According to DFT-PBEsol, the (10-10) surface of wurtzite AlN (space group P63mc) (16.2 Å film) has a surface energy per unit area of 2.32 J/m^2.
At the SevenNet-l3i5 (machine-learned potential) level, the (110) half-Heusler TiPtGe surface (8.5 Å slab) shows a surface energy per unit area of 1.38 J/m^2.
According to PET-OMAD-S (machine-learned potential), the (11-20) theta-tantalum mononitride surface (space group P-6m2) (7.4 Å slab) has a surface energy per unit area of 3.07 J/m^2.
At the DFT-PBEsol level, the (110) MoFePt2 surface (space group P4/mmm) (7.7 Å slab) shows a surface energy per unit area of 2.72 J/m^2.
According to SevenNet-l3i5 (machine-learned potential), the (110) TiAg surface (space group P4/nmm) (4.0 Å slab) has a surface energy per unit area of 1.19 J/m^2.
At the PBEsol+D3(BJ) level, the (010) surface of SiO2 (space group Cc) (4.3 Å film) (remark: doubtful: it includes the strain energy of another functional's geometry) shows a surface energy per unit area of 0.67 J/m^2. In experiments on SiO2 (amorphous), the mean surface energy is 0.26 J/m² (296 K, total surface energy, anhydrous, heat of solution).
At the DFT-PBEsol level, the (001) facet of rhodium dioxide (RhO2) (space group P42/mnm) (6.2 Å slab) shows a surface energy per unit area of 2.06 J/m^2.
At the r2SCAN+D3(BJ) level, the (010) MgZnO2 surface (space group C2/m) (7.5 Å slab) shows a surface energy per unit area of 2.38 J/m^2.